DFT results

* Mg2ScTaO6 [R3], -0.75% biaxial strain in the (0001) plane: r2SCAN static dielectric constant 17.3